DFT results

[DD-PBE0 on HSE06 geometries] α-Al2O3 (R-3c), Os on Al's site, charge 0, spin 1/2, about C3 symmetry, nucleus: Al with 6 O at 1.85 to 1.99 Å, 3.55 Å from the atom with the most spin, mean of 3 alike (remark: the isotropic part lacks core polarization): isotropic component of the aluminum-27 hyperfine interaction = 3.05 MHz, ²⁷Al anisotropic hyperfine constant b (A∥ = a + 2b) = 0.68 MHz
[DD-PBE0 on HSE06 geometries] wurtzite AlN (P63mc), B on Al's site next to Sc on Al's site, charge +1, spin 1/2, about Cs symmetry, nucleus: Al with 4 N at 1.86 to 1.89 Å, 1.89 Å from the atom with the most spin, mean of 2 alike (remark: the isotropic part lacks core polarization): isotropic component of the aluminum-27 hyperfine interaction = -26.7 MHz, ²⁷Al anisotropic hyperfine constant b (A∥ = a + 2b) = 1.36 MHz